orthorhombic In4 Ni1 Pd1 Sr2 (Amm2) by DFT (r2SCAN) -> mean Bader basin volume (Sr) 20.0 Å³, mean Bader basin volume (Ni) 19.2 Å³, mean Bader basin volume (Pd) 24.5 Å³, mean Bader basin volume (In) 27.4 Å³
Ba4LaSn3O12 (Im-3m) by DFT (r2SCAN) -> mean Bader basin volume (Ba) 23.5 Å³, mean Bader basin volume (La) 16.4 Å³, mean Bader basin volume (Sn) 9.8 Å³, mean Bader basin volume (O) 14.3 Å³
Y2Ag2Te3Se (Cm) by r²SCAN+rVV10 -> mean Bader basin volume (Ag) 22.7 Å³, mean Bader basin volume (Y) 15.9 Å³, mean Bader basin volume (Te) 38.1 Å³, mean Bader basin volume (Se) 32.4 Å³
tetragonal Al2 Ir1 Mn2 Ni2 Pt1 (P-4m2) by DFT (r2SCAN) -> mean Bader basin volume (Mn) 10.1 Å³, mean Bader basin volume (Ni) 13.6 Å³, mean Bader basin volume (Ir) 24.3 Å³, mean Bader basin volume (Pt) 23.5 Å³, mean Bader basin volume (Al) 5.5 Å³
tetragonal Bi2 Cu1 Sc1 (P4/nmm) by DFT (r2SCAN) -> mean Bader basin volume (Sc) 13.3 Å³, mean Bader basin volume (Cu) 16.4 Å³, mean Bader basin volume (Bi) 31.0 Å³
Ca4Pt2In5 (P2/m) by DFT (r2SCAN) -> mean Bader basin volume (Ca) 14.3 Å³, mean Bader basin volume (Pt) 29.0 Å³, mean Bader basin volume (In) 33.1 Å³
rhombohedral Mn2 Pu1 (R-3m) by DFT (r2SCAN) -> mean Bader basin volume (Pu) 22.1 Å³, mean Bader basin volume (Mn) 16.1 Å³
orthorhombic Pd3 Sn1 Te1 (Pmmn) by r²SCAN+rVV10 -> mean Bader basin volume (Pd) 17.0 Å³, mean Bader basin volume (Sn) 16.8 Å³, mean Bader basin volume (Te) 26.6 Å³
monoclinic La2 N2 Te1 (C2/c) by DFT (r2SCAN) -> mean Bader basin volume (La) 21.2 Å³, mean Bader basin volume (N) 13.7 Å³, mean Bader basin volume (Te) 40.3 Å³
orthorhombic Ga4 Mg1 Ni1 (Cmcm) by DFT (r2SCAN) -> mean Bader basin volume (Mg) 6.5 Å³, mean Bader basin volume (Ni) 16.1 Å³, mean Bader basin volume (Ga) 18.4 Å³
Ti2Te3 (P-31c) by r²SCAN+rVV10 -> mean Bader basin volume (Ti) 11.5 Å³, mean Bader basin volume (Te) 34.2 Å³
hexagonal C3 Ga1 Ti2 Zr2 (P6_3/mmc) by DFT (r2SCAN) -> mean Bader basin volume (Zr) 11.4 Å³, mean Bader basin volume (Ti) 9.9 Å³, mean Bader basin volume (Ga) 23.6 Å³, mean Bader basin volume (C) 14.1 Å³
Pb2MnSnBr8 (P2/m) by r²SCAN+U+rVV10 -> mean Bader basin volume (Pb) 25.2 Å³, mean Bader basin volume (Mn) 12.5 Å³, mean Bader basin volume (Sn) 23.9 Å³, mean Bader basin volume (Br) 38.2 Å³
tetragonal Eu1 Ge2 Ru2 (I4/mmm) by DFT (r2SCAN) -> mean Bader basin volume (Eu) 18.9 Å³, mean Bader basin volume (Ru) 19.2 Å³, mean Bader basin volume (Ge) 17.6 Å³
orthorhombic Ir2 Sr3 Zn3 (Cmcm) by DFT (r2SCAN) -> mean Bader basin volume (Sr) 20.8 Å³, mean Bader basin volume (Ir) 31.5 Å³, mean Bader basin volume (Zn) 22.7 Å³
orthorhombic AgC4N3 (silver tricyanomethanide) (Ima2) by r²SCAN+rVV10 -> mean Bader basin volume (Ag) 21.9 Å³, mean Bader basin volume (C) 9.6 Å³, mean Bader basin volume (N) 19.5 Å³